MnCuTe2 (P-3m1) was studied in DFT-PBEsol, where its energy of formation equals 0.0 eV/atom.
zinc manganese nickel oxide (ZnMnNiO4) (Imma, #74) was studied in DFT-PBEsol (remark: doubtful: it includes the strain energy of another functional's geometry), where its energy of formation equals -1.5 eV/atom.
tantalum sulfide (Ta2S5) (Cmmm, #65) was studied in RPBE (remark: doubtful: it includes the strain energy of another functional's geometry), where its energy of formation equals -0.6 eV/atom.
Within PET-OMat-S (machine-learned potential), Pd2RuPtSi8 (Pmm2) is found to have an energy of formation of -0.3 eV/atom.
Within DFT-PBEsol, hafnium zirconium nitride (Hf3Zr2N5) (I4/mmm, #139) is found to have an energy of formation of -2.0 eV/atom.
tungstenite (WS2) (P63/mmc, #194) was studied in vdW-DF-cx, where its energy of formation equals -1.0 eV/atom. When it is measured, the formation enthalpy is -259.41 kJ/mol, or -0.89619 eV/atom (298 K).
TaNb3Sb4 (C2) was studied in MACE-MPA-0 (machine-learned potential), where its energy of formation equals -0.1 eV/atom.
Within LAK, Pd2Y2SiTe (R3m, #160) (remark: doubtful: it includes the strain energy of another functional's geometry) is found to have an energy of formation of -0.9 eV/atom.